Calculations on Pt2BP7F24(10-14) in R3m with r2SCAN+rVV10 yield a surface energy γ of 0.10 J m-2.